We ran DFT (PBEsol) on Cs2OsO2Br4 (C2/m) and found that its heat of formation is -1.27 eV per atom.
We ran SCAN+rVV10 on Hg3ZnTe4 (Pm) (remark: doubtful: it includes the strain energy of another functional's geometry) and found that its heat of formation is -0.19 eV per atom.
We ran DFT (PBEsol) on La2Pd2SiAs (P-6m2) and found that its heat of formation is -1.09 eV per atom.
We ran hybrid DFT (HSE06) on Ir₅Au (P4/mmm) and found that its heat of formation is 0.16 eV per atom.
When HfTaAlC (P6̄m2) is calculated with WC (remark: doubtful: it includes the strain energy of another functional's geometry), the heat of formation is -0.67 eV per atom.
We ran TPSS on CdCo3O4 (P-4m2) (remark: not the ground state; doubtful: it includes the strain energy of another functional's geometry) and found that its heat of formation is -0.75 eV per atom.
We ran WC on Na₂YBiO₄ (P2/m) and found that its heat of formation is -2.25 eV per atom.
When ScGaAlN₃ (P3m1) is calculated with DFT (r2SCAN), the heat of formation is -1.24 eV per atom.
We ran PET-MAD-S 1.6 (machine-learned potential) on Ga₂S₂Se (I4₁md) and found that its heat of formation is -0.80 eV per atom.
We ran DFT (PBEsol) on Hf₂S (P3̄m1) and found that its heat of formation is -1.10 eV per atom.
We ran DFT (PBEsol) on Hf2MoAg (P4/mmm) and found that its heat of formation is -0.12 eV per atom.
We ran DFT (LDA) on SrSc₂HfO₆ (P3̄m1) and found that its heat of formation is -3.66 eV per atom.
We ran SevenNet-l3i5 (machine-learned potential) on AlInPSb (Cm) and found that its heat of formation is -0.28 eV per atom.
When CdZnSi2Sb4 (I-4) is calculated with AM05, the heat of formation is 0.07 eV per atom.
We ran r2SCAN+rVV10 on CaZn₂AlSi (Imm2) and found that its heat of formation is -0.37 eV per atom.
When CsAlTe2 (C2/c) is calculated with hybrid DFT (HSE06), the heat of formation is -0.99 eV per atom.
When CuMg2GaS4 (I-4) is calculated with DFT (r2SCAN), the heat of formation is -1.18 eV per atom.
We ran DFT (PBEsol) on NaAcTe₂ (P6₃/mmc) and found that its heat of formation is -1.33 eV per atom.
When SrYAuS₃ (Cmcm) is calculated with MS1 (remark: doubtful: it includes the strain energy of another functional's geometry), the heat of formation is -1.66 eV per atom.
We ran DFT (LDA) on Mg3Y3Zn2Al (P-62m) and found that its heat of formation is -0.28 eV per atom.
When TaSi₂ (P4/nmm) is calculated with PET-OMAD-S (machine-learned potential), the heat of formation is -0.45 eV per atom. Experiment gives TaSi2 (P6222) a formation enthalpy of -27.9 kcal/mol, or -0.403 eV/atom (298 K).
When HfCuIn (P63mc) is calculated with mBEEF, the heat of formation is -0.24 eV per atom.
We ran DFT (LDA) on HfPdCuGe₂ (I4̄m2) and found that its heat of formation is -0.43 eV per atom.
We ran DFT (r2SCAN) on Zr₂TiAu (P4/mmm) and found that its heat of formation is -0.31 eV per atom.